Simulation summary

ZnTi3C2 [P63/mmc, no. 194]; r2SCAN; bulk modulus: 155 GPa
Pd3Ca2Ge [R-3m, no. 166], (20-25)-oriented surface; r²SCAN+rVV10; surface energy: 1.2 J/m²
Fe7Rh [Im-3m]; r2SCAN; density: 8.43 g/cm³; energy above competing phases: 7 meV/atom; cohesive energy: 4.84 eV/atom; states at Fermi level: 0.75 per eV per atom
Ti4Zn3Ga [Pmmm], (112) surface, slab: large; r2SCAN; adsorption energy of F by r2SCAN: -2.41 eV
WSiO5 [Cc, no. 9]; r2SCAN; calculated least direct gap: 3.50 eV
SnTiO4 [Cmmm, no. 65], (010)-oriented surface; r2SCAN; surface energy: 1.3 J/m²
TlRbSe3 [Cmc21, no. 36]; r²SCAN+rVV10; density: 5.63 g/cm³; cohesive energy: 2.86 eV/atom
Sn2Te3 [Pnma, no. 62]; r2SCAN; volume: 34 Å³ per atom